Calculated properties

We ran HISS on the (11-20) Sn7 Ti10 surface (P-31m, no. 162) (8.1 Å film) and found that its computed band-gap energy is 0.00 eV.